Simulation summary

Q: What does r²SCAN give for BaSrZnAl (11-20) (space group R3m) (8.9 Å thin film)?
A: The electronic DOS in a window of about ±0.2 eV centered on the Fermi energy is 1.097 states/eV per atom.

Task: estimate the SG4 result for CaAu2AgZn2 (10-10) (space group P-3m1) (7.7 Å thin film) (remark: doubtful).
Answer: electronic DOS in a window of about ±0.2 eV centered on the Fermi energy 0.315 states/eV per atom

Task: estimate the PBEsol result for Co7Pt6 (10-11) (space group R-3m) (12.1 Å thin film).
Answer: electronic DOS in a window of about ±0.2 eV centered on the Fermi energy 1.172 states/eV per atom, spin polarisation near the Fermi level -72.95 % and largest single-site spin moment (m_max) 2.000 μ_B

Task: estimate the PBEsol result for the (0001) surface of CrIr3 (space group P63/mmc) (8.5 Å film) (remark: doubtful).
Answer: electronic DOS in a window of about ±0.2 eV centered on the Fermi energy 0.974 states/eV per atom

Q: What does LDA give for CrRu2 (space group C2/m)?
A: The electronic DOS in a window of about ±0.2 eV centered on the Fermi energy is 1.022 states/eV per atom.

Task: estimate the HSE03 result for NiAu6Cu5 (001) (space group Immm) (6.0 Å thin film).
Answer: electronic DOS in a window of about ±0.2 eV centered on the Fermi energy 0.365 states/eV per atom

Q: What does PBEsol give for the (001) surface of CrNi4 (space group I4/m) (5.2 Å film)?
A: The electronic DOS in a window of about ±0.2 eV centered on the Fermi energy is 1.619 states/eV per atom, the spin polarisation near the Fermi level is 38.39 % and the largest single-site spin moment (m_max) is 2.826 μ_B.

Q: What does PBEsol give for a (100) thin film of Ta2WMo6 (roughly 12 angstroms thick, using the ordered phase's crystallographic axes, outermost molybdenum atoms replaced by cobalt)?
A: The electronic DOS in a window of about ±0.2 eV centered on the Fermi energy is 0.795 states/eV per atom.

Q: What does vdW-DF-cx give for a (100) thin film of TaVMo (film thickness ~8 Å, plane indexed on the ordered lattice)?
A: The electronic DOS in a window of about ±0.2 eV centered on the Fermi energy is 0.902 states/eV per atom.

Task: estimate the HSE06 result for ZrCd (space group P4/nmm).
Answer: electronic DOS in a window of about ±0.2 eV centered on the Fermi energy 0.626 states/eV per atom and Fermi-surface average of v_F 4.515 10⁵ m/s

Q: What does optB88-vdW give for Hf2AlB6 (10-10) (space group P6/mmm) (9.2 Å thin film)?
A: The electronic DOS in a window of about ±0.2 eV centered on the Fermi energy is 0.360 states/eV per atom.

Q: What does LDA give for the (001) surface of MnSi2 (space group I4/mmm) (14.6 Å film)?
A: The electronic DOS in a window of about ±0.2 eV centered on the Fermi energy is 0.601 states/eV per atom, the spin polarisation near the Fermi level is 20.01 %, the largest single-site spin moment (m_max) is 0.820 μ_B, the magnetocrystalline anisotropy energy (positive for an easy axis) is 0.007 meV per atom, the areal magnetocrystalline anisotropy energy density of the film (easy axis positive) is 0.133 mJ/m² and the m_L (most magnetic element) is 0.002 μ_B.

Q: What does LDA give for TiTaAl2C4 (010) (space group C2/m) (7.7 Å thin film)?
A: The electronic DOS in a window of about ±0.2 eV centered on the Fermi energy is 0.342 states/eV per atom.

Q: What does r²SCAN give for Ti3CoZn2 (space group P4/mmm)?
A: The electronic DOS in a window of about ±0.2 eV centered on the Fermi energy is 0.714 states/eV per atom.

Task: estimate the PBEsol result for CoNiCu (space group P4mm).
Answer: electronic DOS in a window of about ±0.2 eV centered on the Fermi energy 1.066 states/eV per atom, spin polarisation near the Fermi level -66.24 %, G_H 89.36 GPa, aggregate Young's modulus Y (VRH) 234.7 GPa, second-order elastic constant C11 363.6 GPa and second-order elastic constant C12 102.9 GPa

Q: What does optB88-vdW give for the (110) surface of Ti3TaNb (space group C2/m) (12.8 Å film)?
A: The electronic DOS in a window of about ±0.2 eV centered on the Fermi energy is 1.573 states/eV per atom.

Q: What does r²SCAN+SOC give for the (010) surface of YHf5N6 (space group C2/m) (14.5 Å film) (remark: doubtful)?
A: The electronic DOS in a window of about ±0.2 eV centered on the Fermi energy is 0.354 states/eV per atom.

Q: What does r²SCAN+SOC give for the (110) surface of Pd2B (space group Pnnm) (6.9 Å film)?
A: The electronic DOS in a window of about ±0.2 eV centered on the Fermi energy is 0.319 states/eV per atom.

Q: What does HSE06 give for a (10-11) thin film of Y2C (~9 Å thick, outermost Y replaced by Lu)?
A: The electronic DOS in a window of about ±0.2 eV centered on the Fermi energy is 0.620 states/eV per atom.

Q: What does optB86b-vdW give for YZrBi (space group I4/mmm)?
A: The electronic DOS in a window of about ±0.2 eV centered on the Fermi energy is 1.004 states/eV per atom.

Task: estimate the rev-vdW-DF2 result for SrZn2Sn2 (space group P21/m).
Answer: electronic DOS in a window of about ±0.2 eV centered on the Fermi energy 0.242 states/eV per atom

Task: estimate the PBEsol result for the (11-20) surface of WMoCrC3 (space group P3m1) (7.1 Å film).
Answer: electronic DOS in a window of about ±0.2 eV centered on the Fermi energy 0.489 states/eV per atom

Task: estimate the HSE06 result for the (100) surface of Ca3Ag2Zn (space group Cmmm) (10.2 Å film) (remark: doubtful).
Answer: electronic DOS in a window of about ±0.2 eV centered on the Fermi energy 0.679 states/eV per atom

Q: What does r²SCAN+D3(BJ) give for the (11-20) surface of Hf3O (space group P6322) (8.3 Å film)?
A: The electronic DOS in a window of about ±0.2 eV centered on the Fermi energy is 0.876 states/eV per atom.

Q: What does HISS give for the (001) surface of RhPt2 (space group I41/amd) (17.4 Å film)?
A: The electronic DOS in a window of about ±0.2 eV centered on the Fermi energy is 1.154 states/eV per atom.

Q: What does r²SCAN give for TiV2WN2 (space group Imm2)?
A: The electronic DOS in a window of about ±0.2 eV centered on the Fermi energy is 0.717 states/eV per atom.

Q: What does PBEsol give for Ti4SbN2S (11-20) (space group P-6m2) (7.9 Å thin film)?
A: The electronic DOS in a window of about ±0.2 eV centered on the Fermi energy is 0.591 states/eV per atom.

Q: What does PBEsol give for TaSi2C3 (11-20) (space group P3m1) (5.6 Å thin film)?
A: The electronic DOS in a window of about ±0.2 eV centered on the Fermi energy is 0.389 states/eV per atom.

Task: estimate the HISS result for Ta5Sb4 (001) (space group I4/m) (7.0 Å thin film).
Answer: electronic DOS in a window of about ±0.2 eV centered on the Fermi energy 0.553 states/eV per atom

Task: estimate the PBEsol result for the (110) surface of TaW (space group Fd-3m) (6.8 Å film).
Answer: electronic DOS in a window of about ±0.2 eV centered on the Fermi energy 0.911 states/eV per atom

Task: estimate the BLYP result for RhNi3Al4 (110) (space group P4/mmm) (10.2 Å thin film).
Answer: electronic DOS in a window of about ±0.2 eV centered on the Fermi energy 0.498 states/eV per atom

Task: estimate the PBEsol result for the (100) surface of TiMnSb (space group Pnma) (13.4 Å film) (remark: doubtful).
Answer: electronic DOS in a window of about ±0.2 eV centered on the Fermi energy 0.717 states/eV per atom, spin polarisation near the Fermi level -22.38 % and largest single-site spin moment (m_max) 2.370 μ_B